Calculated properties

Formula & Symmetry & System & Method & Result & measured \\
\hline
Ti2NbIn & P4/mmm & - & LDA & DOS near E$_{F}$ (about ±0.2 eV) 1.039 states/eV per atom; Fermi velocity averaged over the Fermi surface 3.123 10⁵ m/s & - \\
Zr$_{2}$C (dizirconium carbide) & P$\bar{3}$m1, no. 164 & - & LAK & DOS near E$_{F}$ (about ±0.2 eV) 0.574 states/eV per atom; Fermi velocity averaged over the Fermi surface 3.431 10⁵ m/s & - \\
BaPdZn2 & R-3m & +3.6% biaxial strain in the (0001) plane, other dimensions held & optB88-vdW & DOS near E$_{F}$ (about ±0.2 eV) 0.561 states/eV per atom; Fermi velocity averaged over the Fermi surface 5.263 10⁵ m/s; ΔE vs. the undeformed cell 27.22 meV atom⁻¹; avg. in-plane stress (+ = tension) 4.741 GPa & - \\
rutile-type ruthenium(IV) oxide & - & +2% equibiaxial strain in (110) & r²SCAN & DOS near E$_{F}$ (about ±0.2 eV) 0.512 states/eV per atom; ħω_p (directional average) 3.330 eV; direction-averaged ρλ 14.76 10⁻¹⁶ Ω m²; ΔE vs. the undeformed cell 17.12 meV atom⁻¹; avg. in-plane stress (+ = tension) 12.71 GPa & unstrained RuO2 (P42/mnm): plasma energy 5.22 eV (Drude term of Drude-Lorentz fit, bulk) \\
Li$_{3}$Tl & Fm$\bar{3}$m, no. 225 & -0.5% equibiaxial strain in (111) & HSE06 & DOS near E$_{F}$ (about ±0.2 eV) 0.337 states/eV per atom; Fermi velocity averaged over the Fermi surface 9.853 10⁵ m/s; ΔE vs. the undeformed cell 0.189 meV atom⁻¹; avg. in-plane stress (+ = tension) -0.316 GPa & - \\
ZrFe$_{4}$Pd & F$\bar{4}$3m, no. 216 & - & OFR2 & DOS near E$_{F}$ (about ±0.2 eV) 0.805 states/eV per atom; degree of spin polarisation around E$_{F}$ -25.88 %; maximum spin magnetic moment on a single atom 2.179 μ_B & - \\
TiPtZn & Cmcm & on the lattice of HfPtZn & rMS-RPBEl & DOS near E$_{F}$ (about ±0.2 eV) 0.609 states/eV per atom & - \\
Ba2MnZn2P2O2 & I4/mmm & on the lattice of Ba2MnZn2As2O2 & HSE06 & DOS near E$_{F}$ (about ±0.2 eV) 0.034 states/eV per atom; degree of spin polarisation around E$_{F}$ 51.25 %; maximum spin magnetic moment on a single atom 4.312 μ_B & - \\
ordered Zr$_{0.5}$Ti$_{1.5}$Ta & P4/mmm, no. 123 & - & optB86b-vdW & DOS near E$_{F}$ (about ±0.2 eV) 1.679 states/eV per atom & - \\
NbNiGe & P6$_{3}$mc, no. 186 & with the lattice vectors of ZrNiGe & WC & DOS near E$_{F}$ (about ±0.2 eV) 0.674 states/eV per atom & - \\
ZrCoNiZn & F$\bar{4}$3m, no. 216 & uniaxially strained by +1% along [111] & HSE06 & DOS near E$_{F}$ (about ±0.2 eV) 0.660 states/eV per atom; Fermi velocity averaged over the Fermi surface 3.939 10⁵ m/s; ΔE vs. the undeformed cell 0.873 meV atom⁻¹; stress along the uniaxial loading direction (positive for tension) 1.995 GPa & - \\
ScZrSnC & P63mc & - & rVV10 & DOS near E$_{F}$ (about ±0.2 eV) 0.284 states/eV per atom & - \\
TiSnSe$_{4}$ & C2/m, no. 12 & +2.4% equibiaxial strain in (100) & rVV10 & DOS near E$_{F}$ (about ±0.2 eV) 0.414 states/eV per atom; ΔE vs. the undeformed cell 6.930 meV atom⁻¹; avg. in-plane stress (+ = tension) 1.883 GPa & - \\
Sc$_{2}$ZnAl & P4/mmm, no. 123 & (110) biaxial strain, ε$_{∥}$ = +3%, ε$_{⊥}$ = 0 & HSE06 & DOS near E$_{F}$ (about ±0.2 eV) 0.444 states/eV per atom; Fermi velocity averaged over the Fermi surface 4.609 10⁵ m/s; ΔE vs. the undeformed cell 20.40 meV atom⁻¹; avg. in-plane stress (+ = tension) 5.302 GPa & - \\
Zr$_{4}$RuCu & Cmmm, no. 65 & -0.5% equibiaxial strain in (100) & HSE06 & DOS near E$_{F}$ (about ±0.2 eV) 0.501 states/eV per atom; ΔE vs. the undeformed cell 0.663 meV atom⁻¹; avg. in-plane stress (+ = tension) -1.079 GPa & - \\
LaCo2B2 & I4/mmm & -2% biaxial strain in the (001) plane & MS2 & DOS near E$_{F}$ (about ±0.2 eV) 0.447 states/eV per atom & - \\